Relaxed structures from a DFT study of an O vacancy near the interface of Al2O3 on Al0.25Ga0.75N(0001)

They can include metastable forms and reference structures, such as a clean host or a free molecule. Learned potentials proposed many of the starting structures, and made any amorphous part.

A reaction's end (Al71Ga56H6N75O78), relaxed in HSE06:
286
Lattice="11.4785 0 0 -0.4415 11.47 0 -0.3357 -0.4538 23.5157" pbc="T T T"
N 3.49 0.878 0.018
N 5.575 3.174 0.046
N 2.528 3.991 0.122
N 10.95 4.79 0.123
N 7.843 5.491 0.074
N 0.798 10.089 0.07
N 0.355 1.678 0.207
N 8.724 2.394 0.159
N 4.711 6.286 0.202
N 6.919 8.591 0.19
N 6.533 0.16 0.323
N 1.734 7.077 0.286
N 10.039 7.841 0.329
N 3.946 9.326 0.261
N 9.111 10.918 0.328
Al 5.171 1.454 0.731
Ga 2.182 2.173 0.727
Ga 7.347 3.715 0.689
Ga 10.475 3.002 0.757
Ga 4.319 4.462 0.766
Ga 1.223 5.249 0.807
Ga 9.57 5.997 0.812
Ga 6.536 6.761 0.78
Al 3.487 7.568 0.848
Ga 2.563 10.62 0.764
Ga 10.952 11.336 0.811
Al 8.281 0.715 0.884
Ga 0.354 8.349 0.855
Ga 8.664 9.09 0.9
Al 5.663 9.833 0.866
N 5.166 1.392 2.676
N 2.149 2.166 2.703
N 10.511 2.968 2.71
N 7.393 3.723 2.69
N 4.311 4.488 2.728
N 6.518 6.797 2.737
N 3.395 7.558 2.736
N 2.547 10.667 2.725
N 8.237 0.68 2.763
N 1.236 5.3 2.761
N 9.608 6.011 2.767
N 0.389 8.305 2.797
N 8.72 9.088 2.818
N 5.656 9.889 2.752
N 10.943 11.369 2.755
Al 6.497 0.181 3.34
Al 3.438 0.929 3.339
Ga 5.634 3.192 3.32
Ga 2.546 3.973 3.345
Ga 3.863 9.364 3.348
Ga 0.361 1.696 3.356
Ga 8.73 2.474 3.355
Ga 10.946 4.745 3.381
Ga 7.827 5.5 3.357
Ga 4.749 6.281 3.352
Al 1.678 7.042 3.375
Ga 10.064 7.804 3.383
Ga 6.948 8.576 3.406
Ga 0.804 10.114 3.399
Ga 9.158 10.887 3.394
N 6.518 0.179 5.242
N 3.401 0.898 5.256
N 0.31 1.723 5.314
N 8.78 2.476 5.315
N 5.641 3.214 5.28
N 2.541 3.976 5.298
N 10.924 4.706 5.341
N 7.808 5.543 5.312
N 4.791 6.314 5.311
N 1.662 7.035 5.274
N 10.032 7.837 5.335
N 3.836 9.387 5.299
N 0.822 10.128 5.345
N 9.168 10.839 5.348
N 6.984 8.562 5.357
Ga 8.281 0.681 5.925
Ga 5.173 1.429 5.901
Ga 2.094 2.193 5.945
Al 10.501 2.959 5.946
Ga 7.412 3.733 5.917
Ga 4.317 4.506 5.89
Ga 1.22 5.253 5.948
Ga 9.602 6.025 5.92
Al 6.527 6.805 5.908
Ga 3.427 7.582 5.914
Ga 0.345 8.327 5.934
Al 8.731 9.085 5.929
Ga 5.628 9.869 5.913
Al 2.549 10.632 5.923
Ga 11.386 -0.08 5.96
N 4.268 4.497 7.832
N 6.532 6.807 7.796
N 8.749 9.1 7.826
N 2.567 10.611 7.825
N -0.059 -0.046 7.918
N 8.281 0.709 7.885
N 5.159 1.447 7.853
N 2.057 2.232 7.924
N 10.497 2.909 7.858
N 7.436 3.702 7.871
N 1.25 5.229 7.924
N 9.618 6.012 7.862
N 3.432 7.625 7.867
N 0.347 8.319 7.884
N 5.582 9.879 7.862
Ga 5.626 3.237 8.438
Ga 4.757 6.3 8.412
Ga 6.956 8.619 8.434
Ga 6.498 0.194 8.505
Ga 3.395 0.926 8.51
Al 0.329 1.695 8.539
Al 8.748 2.453 8.46
Al 2.57 3.976 8.48
Ga 10.909 4.722 8.506
Ga 7.841 5.525 8.467
Ga 1.679 7.056 8.503
Ga 10.056 7.794 8.499
Al 3.854 9.381 8.47
Ga 0.809 10.1 8.528
Ga 9.192 10.889 8.492
N 8.778 2.476 10.345
N 4.768 6.282 10.331
N 5.604 3.273 10.375
N 2.649 3.991 10.392
N 7.813 5.539 10.416
N 10.057 7.763 10.446
N 6.931 8.698 10.369
N 3.85 9.417 10.369
N 9.212 10.886 10.438
N 6.457 0.207 10.472
N 3.366 0.901 10.48
N 0.303 1.692 10.492
N 10.879 4.706 10.479
N 1.692 7.037 10.475
N 0.851 10.055 10.493
Ga 7.404 3.72 10.917
Ga 1.235 5.214 10.903
Ga 5.121 1.52 11.035
Al 10.459 2.942 11.045
Al 4.384 4.566 10.982
Ga 6.503 6.865 10.958
Ga 3.494 7.597 10.974
Ga 8.739 9.108 10.98
Al 5.59 9.906 10.992
Ga 8.282 0.691 11.053
Ga 2.083 2.242 11.066
Ga 0.338 8.266 11.126
Al 2.552 10.611 11.11
Ga -0.061 -0.171 11.16
Ga 9.54 6.014 11.176
H 8.333 0.711 12.593
O 4.741 4.76 12.743
O 1.16 5.035 12.738
O 6.606 7.335 12.724
O 5.325 9.879 12.733
O 7.337 3.373 12.752
O 3.87 7.453 12.776
O 9.047 8.963 12.806
O 4.739 2.038 12.853
O 10.41 3.002 12.872
O 2.594 10.81 12.908
O 1.879 2.459 12.985
O 9.019 6.108 13.014
O 0.224 7.916 13.028
O -0.239 10.752 12.972
Al 5.696 3.394 13.627
Al 8.16 7.638 13.563
Al 8.761 2.862 13.746
Al 0.515 3.595 13.681
Al 5.316 8.264 13.697
Al 3.988 6.012 13.81
Al 0.845 6.415 13.818
Al 4.159 10.695 13.836
Al 10.541 9.255 13.867
Al 3.326 2.198 13.988
Al 1.587 -0.242 14.183
O 8.678 1.29 14.614
O -0.348 5.359 14.628
O 2.429 6.175 14.69
O 5.526 0.373 14.812
O 4.154 3.565 14.849
Al 9.34 5.705 14.819
O 6.954 8.557 14.753
O 5.118 6.756 14.906
O 4.204 9.263 14.869
O 3.076 0.739 15
O 0.405 0.855 15.017
O 9.533 7.601 14.993
O 6.679 2.906 15.091
O 9.014 3.961 15.053
H 0.599 7.819 15.141
O 9.482 10.202 15.087
O 0.804 9.774 15.162
Al 10.151 0.461 15.252
Al 7.028 1.077 15.424
O 0.871 3.361 15.409
O 7.528 5.852 15.582
H 0.462 7.237 15.625
Al 8.009 9.54 15.818
Al 6.498 7.241 16.014
Al 7.498 4.13 16.192
Al 4.494 0.727 16.352
Al -0.063 4.735 16.353
O 7.294 11.019 16.385
Al 0.553 1.925 16.546
Al 2.443 6.426 16.476
Al 4.364 3.855 16.599
Al 3.904 8.938 16.554
O 10.313 1.269 16.784
O 9.796 5.709 16.826
Al 0.987 9.151 16.778
Al 9.603 7.484 16.921
O 6.138 1.302 17.028
O 0.845 6.069 16.976
O 7.964 8.202 16.995
O 3.826 2.259 17.139
O 5.279 7.921 17.218
O 5.943 4.392 17.253
O 3.311 5.117 17.321
O 10.802 8.771 17.295
O 3.919 10.617 17.279
O -0.2 3.394 17.555
O 8.511 3.705 17.664
Al 7.172 0.27 17.915
O 1.509 1.296 17.973
Al 9.619 2.376 17.952
O 1.578 9.769 18.366
O 8.488 1.095 18.645
Al 9.09 5.237 18.559
Al 3.285 2.227 18.819
O 9.72 7.12 18.87
Al 5.061 7.568 18.943
Al 10.277 9.194 18.982
Al 1.525 -0.094 19.096
Al 5.896 4.536 19.07
O 5.897 10.688 19.066
O 2.109 3.57 19.219
Al 2.933 5.202 19.249
O 8.684 10.013 19.225
Al 4.077 10.548 19.186
O -0.628 10.907 19.18
Al 0.278 3.354 19.339
O 4.658 5.909 19.34
O 3.727 8.709 19.254
O 1.694 6.547 19.404
O 3.395 0.509 19.459
O 10.558 2.05 19.482
O 4.792 3.181 19.543
O 10.647 4.837 19.493
Al 9.846 0.38 19.562
O 7.539 5.109 19.581
Al 1.94 8.342 19.554
Al -0.183 6.562 19.696
Al 7.103 9.596 19.721
O 6.483 8.009 19.809
O 0.117 8.416 19.96
O 1.584 -0.357 21.015
O 6.711 1.99 21.234
O 0.542 3.521 21.221
O 3.049 5.014 21.18
O 3.978 10.515 21.181
O 9.288 0.519 21.29
O 3.402 2.183 21.428
Al 5.223 2.844 21.428
O 5.797 4.666 21.428
O 2.042 8.583 21.363
Al 3.183 0.359 21.547
O 8.933 3.757 21.483
Al 7.59 5.037 21.519
O 10.802 6.275 21.459
O 7.227 9.669 21.493
O 8.008 6.838 21.611
O 4.815 7.554 21.606
O 10.018 9.189 21.626
Al 0.469 9.515 21.637
Al 10.589 4.455 21.723
Al 8.329 2.029 21.778
Al 2.237 3.538 21.753
Al 4.469 5.802 21.844
Al 6.615 7.988 21.757
Al 3.667 8.917 21.912
Al 9.62 7.451 22.018
Al 8.739 10.387 22.023
H 0.011 1.203 22.704
H 6.227 -0.313 22.815
H 1.368 6.647 22.782

A reaction's end (Al71Ga56H6N75O78), relaxed in HSE06:
286
Lattice="11.4785 0 0 -0.4415 11.47 0 -0.3357 -0.4538 23.5157" pbc="T T T"
N 3.486 0.872 0.011
N 5.573 3.167 0.043
N 2.532 3.982 0.116
N 10.954 4.787 0.106
N 7.844 5.482 0.079
N 0.8 10.083 0.054
N 0.356 1.673 0.204
N 8.726 2.388 0.163
N 4.71 6.279 0.198
N 6.918 8.578 0.197
N 6.535 0.154 0.324
N 1.738 7.073 0.278
N 10.045 7.833 0.313
N 3.948 9.323 0.258
N 9.118 10.905 0.325
Al 5.17 1.446 0.727
Ga 2.181 2.167 0.725
Ga 7.349 3.705 0.692
Ga 10.478 3.002 0.751
Ga 4.318 4.457 0.764
Ga 1.224 5.244 0.796
Ga 9.576 5.991 0.803
Ga 6.535 6.75 0.783
Al 3.489 7.564 0.844
Ga 0.356 8.343 0.845
Ga 2.562 10.613 0.759
Ga 10.956 11.33 0.805
Al 8.286 0.705 0.881
Ga 8.67 9.078 0.894
Al 5.666 9.827 0.867
N 5.166 1.389 2.673
N 2.151 2.164 2.702
N 10.514 2.967 2.707
N 7.393 3.72 2.691
N 4.312 4.486 2.726
N 6.518 6.791 2.74
N 3.397 7.555 2.733
N 2.548 10.664 2.721
N 8.24 0.676 2.761
N 1.238 5.297 2.753
N 9.61 6.008 2.761
N 0.391 8.303 2.789
N 8.723 9.082 2.813
N 5.657 9.885 2.752
N 10.946 11.366 2.75
Al 6.499 0.179 3.337
Al 3.439 0.927 3.337
Ga 5.633 3.19 3.321
Ga 2.547 3.972 3.343
Ga 3.865 9.36 3.346
Ga 0.362 1.694 3.353
Ga 8.732 2.471 3.35
Ga 10.949 4.744 3.378
Ga 7.83 5.498 3.356
Ga 4.749 6.278 3.354
Al 1.68 7.04 3.37
Ga 10.068 7.8 3.38
Ga 6.951 8.572 3.404
Ga 0.806 10.111 3.395
Ga 9.161 10.882 3.389
N 6.518 0.179 5.239
N 3.403 0.898 5.256
N 0.312 1.724 5.313
N 8.78 2.478 5.312
N 5.641 3.216 5.282
N 2.543 3.979 5.298
N 10.927 4.709 5.339
N 7.81 5.545 5.312
N 4.792 6.314 5.314
N 1.665 7.035 5.272
N 10.035 7.837 5.332
N 3.837 9.385 5.299
N 0.825 10.126 5.343
N 9.17 10.839 5.344
N 6.986 8.562 5.356
Ga 8.282 0.682 5.919
Ga 5.175 1.431 5.9
Ga 2.097 2.197 5.944
Al 10.502 2.962 5.943
Ga 7.413 3.735 5.917
Ga 4.316 4.508 5.896
Ga 9.604 6.026 5.92
Al 6.528 6.806 5.91
Ga 3.426 7.582 5.918
Ga 0.348 8.325 5.934
Al 8.733 9.084 5.926
Ga 5.63 9.869 5.912
Al 2.552 10.632 5.922
Ga 11.389 -0.079 5.955
Ga 1.222 5.255 5.95
N 4.267 4.504 7.841
N 6.532 6.812 7.801
N 8.751 9.101 7.823
N 2.572 10.614 7.824
N -0.056 -0.041 7.913
N 8.279 0.714 7.879
N 5.163 1.454 7.854
N 2.062 2.241 7.926
N 10.496 2.917 7.856
N 7.436 3.709 7.872
N 1.251 5.235 7.928
N 9.62 6.017 7.863
N 3.43 7.627 7.875
N 0.351 8.318 7.884
N 5.583 9.881 7.862
Ga 5.626 3.245 8.443
Ga 4.758 6.307 8.422
Ga 6.959 8.624 8.438
Ga 6.499 0.195 8.504
Ga 3.399 0.93 8.504
Al 0.33 1.704 8.528
Al 8.747 2.457 8.457
Al 2.568 3.987 8.492
Ga 10.911 4.729 8.511
Ga 7.844 5.532 8.469
Ga 1.678 7.056 8.519
Ga 10.06 7.799 8.501
Al 3.856 9.382 8.474
Ga 0.812 10.1 8.522
Ga 9.191 10.893 8.479
N 8.775 2.48 10.343
N 4.771 6.292 10.344
N 5.604 3.286 10.382
N 2.644 4.008 10.414
N 7.817 5.551 10.419
N 10.065 7.771 10.449
N 6.935 8.71 10.374
N 3.85 9.419 10.376
N 9.21 10.896 10.42
N 6.456 0.209 10.47
N 3.374 0.908 10.475
N 0.306 1.71 10.478
N 10.877 4.714 10.484
N 1.69 7.036 10.499
N 0.854 10.059 10.483
Ga 7.408 3.732 10.916
Ga 1.222 5.219 10.95
Ga 5.13 1.527 11.031
Ga 2.092 2.244 11.043
Al 10.454 2.951 11.039
Al 4.385 4.579 11.001
Ga 6.509 6.878 10.964
Ga 3.493 7.601 10.993
Ga 8.749 9.12 10.981
Al 5.588 9.911 11.003
Ga -0.063 -0.152 11.12
Ga 8.282 0.693 11.051
Ga 0.34 8.275 11.144
Al 2.551 10.618 11.103
Ga 9.542 6.026 11.184
H 8.32 0.695 12.588
O 6.616 7.356 12.728
O 5.303 9.884 12.748
O 7.352 3.413 12.756
O 4.729 4.777 12.769
O 1.082 5.031 12.796
O 3.857 7.458 12.802
O 9.082 8.982 12.8
O 4.771 2.05 12.851
O 10.414 3 12.868
O -0.249 10.819 12.917
O 2.584 10.831 12.9
O 1.912 2.436 12.981
O 9.034 6.137 13.022
O 0.241 7.945 13.06
Al 5.713 3.418 13.633
Al 8.174 7.679 13.566
Al 0.545 3.505 13.656
Al 5.321 8.269 13.708
Al 8.765 2.898 13.762
Al 4.134 10.705 13.848
Al 3.977 6.03 13.853
Al 0.829 6.455 13.869
Al 10.595 9.322 13.864
Al 3.368 2.186 13.982
Al 1.556 -0.176 14.133
O 8.665 1.314 14.597
O 2.407 6.17 14.735
O 5.517 0.383 14.819
O -0.36 5.57 14.785
Al 9.323 5.755 14.83
O 6.941 8.58 14.755
O 0.37 0.933 14.947
O 4.17 3.55 14.86
O 5.123 6.784 14.922
O 4.167 9.273 14.892
O 3.071 0.74 14.995
O 9.456 7.635 15.036
O 9.455 10.236 15.037
O 6.709 2.924 15.086
O 9.071 3.987 15.071
O 0.653 9.848 15.067
Al 10.132 0.481 15.214
Al 7.033 1.08 15.419
O 0.794 3.401 15.398
O 7.514 5.836 15.567
Al 8.036 9.528 15.821
Al 6.521 7.242 16.019
H 1.033 7.697 16.016
Al 7.515 4.131 16.211
Al 4.504 0.75 16.363
Al -0.164 4.719 16.388
O 7.287 11.006 16.38
Al 0.513 1.926 16.524
Al 2.251 6.304 16.51
Al 4.373 3.859 16.609
Al 4.108 9.014 16.596
Al 0.684 9.139 16.647
O 10.289 1.227 16.77
O 9.721 5.712 16.897
H 2.945 7.834 16.936
O 6.16 1.316 17.025
Al 9.527 7.478 16.969
O 7.904 8.193 17.014
O 3.835 2.261 17.155
O 5.952 4.39 17.262
O 3.321 5.113 17.314
O 0.814 5.811 17.284
O 5.36 7.942 17.258
O 10.562 8.883 17.301
O 3.972 10.644 17.298
O -0.26 3.338 17.556
O 8.499 3.669 17.684
Al 7.186 0.268 17.91
O 1.484 1.244 17.894
Al 9.618 2.339 17.958
O 1.535 9.677 18.173
Al 9.077 5.204 18.594
O 8.494 1.076 18.663
Al 3.322 2.227 18.846
O 9.723 7.132 18.915
Al 1.524 -0.149 18.995
Al 5.066 7.567 18.966
Al 10.228 9.172 19.041
Al 5.899 4.532 19.077
O 5.91 10.71 19.084
O 2.111 3.542 19.206
Al 2.928 5.194 19.228
O 3.736 8.743 19.232
Al 4.111 10.569 19.219
O -0.626 10.878 19.191
Al 0.277 3.332 19.327
O 4.663 5.904 19.338
O 8.666 10.026 19.288
O 3.381 0.484 19.417
O 1.756 6.574 19.44
O 10.568 2.023 19.494
O 10.637 4.809 19.519
Al 1.946 8.362 19.517
Al 9.858 0.363 19.58
O 4.811 3.167 19.551
O 7.535 5.103 19.597
Al -0.142 6.538 19.649
O 6.482 8.016 19.836
Al 7.086 9.61 19.758
O 0.143 8.416 19.928
O 1.603 -0.391 20.967
O 6.716 1.978 21.243
O 0.55 3.503 21.213
O 3.058 4.985 21.17
O 3.992 10.523 21.181
O 9.297 0.514 21.309
O 2.057 8.592 21.341
O 3.402 2.161 21.404
Al 5.232 2.835 21.442
O 5.798 4.659 21.434
O 10.836 6.276 21.439
Al 3.168 0.344 21.541
O 8.933 3.751 21.486
Al 7.59 5.028 21.536
O 7.213 9.668 21.527
O 8.013 6.827 21.616
O 4.81 7.547 21.601
O 10.023 9.173 21.595
Al 0.481 9.503 21.612
Al 2.239 3.52 21.745
Al 10.598 4.454 21.691
Al 8.336 2.021 21.782
Al 4.463 5.793 21.837
Al 6.618 7.976 21.771
Al 3.671 8.917 21.91
Al 9.637 7.432 21.996
Al 8.745 10.374 22.019
H 0.009 1.202 22.7
H 6.232 -0.322 22.816
H 1.369 6.641 22.775

A reaction's end (Al71Ga56H4N75O78), relaxed in HSE06:
284
Lattice="11.4785 0 0 -0.4415 11.47 0 -0.3357 -0.4538 23.5157" pbc="T T T"
N 3.473 0.87 0.006
N 5.56 3.166 0.043
N 2.52 3.987 0.104
N 10.934 4.785 0.119
N 7.824 5.487 0.076
N 0.788 10.08 0.067
N 0.342 1.674 0.205
N 8.709 2.392 0.166
N 4.695 6.28 0.218
N 6.902 8.589 0.191
N 6.519 0.154 0.323
N 1.718 7.072 0.29
N 10.017 7.841 0.347
N 3.928 9.316 0.251
N 9.098 10.922 0.324
Al 5.155 1.446 0.725
Ga 2.171 2.17 0.717
Ga 7.33 3.71 0.695
Ga 10.463 2.998 0.76
Ga 4.304 4.451 0.769
Ga 1.211 5.24 0.8
Ga 9.555 5.991 0.815
Ga 6.523 6.758 0.787
Ga 2.551 10.613 0.761
Ga 10.941 11.331 0.809
Al 8.266 0.711 0.888
Al 3.47 7.564 0.855
Ga 0.338 8.342 0.86
Ga 8.645 9.097 0.906
Al 5.644 9.828 0.863
N 5.156 1.385 2.673
N 2.141 2.161 2.697
N 10.502 2.962 2.712
N 7.383 3.718 2.693
N 4.302 4.481 2.73
N 6.51 6.792 2.742
N 3.385 7.553 2.741
N 2.538 10.66 2.723
N 8.227 0.675 2.766
N 1.228 5.292 2.757
N 9.598 6.005 2.769
N 0.379 8.299 2.8
N 8.709 9.087 2.822
N 5.644 9.883 2.75
N 10.935 11.363 2.753
Al 6.488 0.175 3.34
Al 3.429 0.923 3.337
Ga 5.624 3.184 3.322
Ga 2.536 3.966 3.346
Ga 0.354 1.69 3.355
Ga 8.722 2.469 3.358
Ga 10.938 4.739 3.383
Ga 7.818 5.495 3.362
Ga 4.74 6.274 3.355
Al 1.669 7.035 3.377
Ga 10.053 7.8 3.385
Ga 6.938 8.572 3.41
Ga 3.854 9.359 3.352
Ga 0.796 10.108 3.4
Ga 9.15 10.884 3.399
N 6.515 0.171 5.242
N 3.397 0.89 5.256
N 0.307 1.715 5.315
N 8.777 2.47 5.317
N 5.639 3.206 5.282
N 2.537 3.968 5.3
N 10.921 4.7 5.344
N 7.804 5.536 5.316
N 4.789 6.307 5.314
N 1.658 7.027 5.277
N 10.027 7.831 5.337
N 3.832 9.38 5.302
N 0.818 10.12 5.346
N 6.981 8.555 5.36
N 9.166 10.833 5.351
Ga 8.28 0.674 5.928
Ga 5.169 1.421 5.901
Ga 2.09 2.185 5.948
Al 10.499 2.951 5.95
Ga 7.41 3.726 5.922
Ga 4.314 4.498 5.892
Ga 9.598 6.019 5.925
Al 6.525 6.799 5.913
Ga 3.423 7.574 5.917
Ga 0.341 8.32 5.939
Al 8.728 9.079 5.935
Ga 5.626 9.862 5.916
Al 2.544 10.625 5.926
Ga 11.384 -0.087 5.966
Ga 1.217 5.246 5.952
N 4.271 4.489 7.834
N 6.536 6.801 7.802
N 8.753 9.095 7.832
N 2.566 10.601 7.826
N -0.056 -0.055 7.923
N 8.287 0.701 7.888
N 5.16 1.438 7.853
N 2.059 2.222 7.927
N 10.5 2.9 7.862
N 7.44 3.695 7.876
N 1.252 5.221 7.929
N 9.619 6.006 7.867
N 3.435 7.617 7.87
N 0.348 8.311 7.889
N 5.587 9.871 7.863
Ga 5.629 3.227 8.438
Ga 4.761 6.293 8.414
Ga 6.962 8.613 8.444
Ga 6.504 0.186 8.503
Ga 3.397 0.914 8.512
Al 0.331 1.685 8.548
Al 8.752 2.444 8.467
Al 2.573 3.965 8.48
Ga 10.909 4.714 8.51
Ga 7.843 5.518 8.476
Ga 1.681 7.048 8.507
Ga 10.057 7.788 8.508
Al 3.858 9.375 8.469
Ga 0.809 10.091 8.54
Ga 9.197 10.882 8.506
N 4.779 6.272 10.334
N 8.787 2.466 10.353
N 5.612 3.26 10.373
N 2.658 3.978 10.392
N 7.818 5.533 10.428
N 6.943 8.696 10.38
N 3.86 9.414 10.366
N 6.47 0.202 10.462
N 3.373 0.883 10.482
N 0.309 1.679 10.502
N 10.883 4.698 10.482
N 1.704 7.027 10.48
N 10.064 7.756 10.455
N 0.854 10.041 10.506
N 9.226 10.881 10.453
Ga 7.41 3.709 10.92
Ga 1.241 5.201 10.895
Ga 5.131 1.503 11.025
Al 4.395 4.553 10.977
Ga 6.511 6.864 10.969
Ga 3.508 7.597 10.963
Ga 8.755 9.106 11.004
Al 5.598 9.909 10.994
Ga 8.289 0.682 11.066
Ga 2.094 2.224 11.061
Al 10.468 2.934 11.054
Ga 0.345 8.251 11.142
Al 2.557 10.593 11.121
Ga -0.049 -0.187 11.198
Ga 9.546 6.01 11.184
H 8.323 0.691 12.606
O 4.774 4.746 12.739
O 1.16 5.008 12.727
O 6.622 7.348 12.736
O 5.339 9.922 12.734
O 4.749 2 12.845
O 7.344 3.355 12.751
O 3.929 7.486 12.757
O 9.087 8.967 12.826
O 10.431 2.998 12.886
O 2.592 10.76 12.916
O 1.899 2.429 12.98
O 9.03 6.122 13.028
O 0.244 7.875 13.033
O -0.221 10.73 13.011
Al 5.699 3.36 13.626
Al 8.177 7.659 13.568
Al 0.563 3.565 13.659
Al 5.344 8.318 13.699
Al 8.773 2.882 13.76
Al 4.059 6.04 13.763
Al 0.896 6.408 13.792
Al 10.589 9.205 13.95
Al 4.165 10.741 13.853
Al 3.336 2.135 13.983
Al 1.156 11.099 14.237
O 8.715 1.31 14.626
O -0.309 5.435 14.645
O 2.488 6.182 14.608
O 5.573 0.399 14.825
O 4.158 3.507 14.834
Al 9.382 5.734 14.818
O 6.978 8.586 14.752
O 5.137 6.769 14.922
O 4.25 9.302 14.874
O 3.139 0.644 14.985
O 9.003 4.012 15.041
O 9.554 7.628 15.009
O 0.499 0.809 15.095
O 6.704 2.922 15.091
O 0.729 9.543 15.128
O 9.499 10.244 15.108
Al 10.212 0.498 15.263
Al 7.065 1.099 15.439
O 0.944 3.433 15.383
O 7.574 5.906 15.662
Al 8.03 9.579 15.821
Al 6.514 7.29 16.034
Al 7.484 4.168 16.18
Al 2.617 6.612 16.348
Al 4.532 0.727 16.365
Al 0.058 4.961 16.358
O 7.312 11.047 16.404
Al 0.616 2.032 16.549
Al 4.294 3.868 16.574
O 0.869 6.742 16.611
Al 3.917 8.955 16.554
O 10.354 1.466 16.721
Al 0.871 8.729 16.706
O 9.907 5.743 16.86
Al 9.55 7.492 16.936
O 6.156 1.33 17.047
O 7.941 8.244 17.005
O 3.812 2.259 17.13
O 5.886 4.405 17.223
O 3.156 5.134 17.241
O 5.319 7.963 17.237
O 10.669 8.804 17.306
O 3.949 10.625 17.301
O -0.005 3.598 17.556
O 8.512 3.766 17.652
Al 7.173 0.28 17.928
Al 9.581 2.422 17.941
O 1.533 1.326 17.982
O 1.516 9.625 18.245
O 8.509 1.116 18.617
Al 9.074 5.265 18.593
Al 3.26 2.2 18.813
O 9.65 7.087 18.904
Al 5.05 7.57 18.937
Al 1.553 -0.163 18.988
Al 5.863 4.524 19.043
Al 10.272 9.262 18.971
O 5.914 10.699 19.087
O -0.622 10.957 19.131
Al 2.892 5.225 19.228
Al 4.1 10.533 19.197
Al 0.295 3.401 19.34
O 2.135 3.575 19.261
O 4.614 5.9 19.267
O 1.592 6.525 19.316
O 3.708 8.7 19.267
O 8.687 10.053 19.262
O 3.384 0.463 19.432
O 10.563 2.109 19.416
O 4.797 3.154 19.535
Al 1.905 8.326 19.521
Al 9.865 0.428 19.559
O 10.608 4.844 19.553
O 7.497 5.1 19.583
Al 7.108 9.589 19.726
Al -0.26 6.588 19.753
O 6.466 8.009 19.819
O 0.071 8.427 19.962
O 1.146 11.053 20.97
O 6.702 1.976 21.234
O 0.529 3.526 21.22
O 3.018 5.051 21.171
O 3.969 10.496 21.183
O 9.305 0.549 21.285
O 2.019 8.526 21.342
O 3.386 2.166 21.405
Al 5.212 2.83 21.412
O 5.761 4.663 21.43
Al 3.159 0.336 21.53
O 8.907 3.757 21.486
Al 7.557 5.034 21.522
O 10.782 6.294 21.499
O 7.222 9.669 21.499
O 7.986 6.833 21.616
O 4.801 7.535 21.602
O 10.003 9.194 21.643
Al 0.459 9.491 21.634
Al 2.232 3.542 21.724
Al 10.566 4.457 21.714
Al 8.313 2.035 21.792
Al 6.597 7.987 21.762
Al 4.443 5.795 21.871
Al 3.64 8.893 21.896
Al 9.586 7.464 22.042
Al 8.732 10.403 22.015
H -0.007 1.203 22.702
H 6.215 -0.322 22.815
H 1.357 6.647 22.787
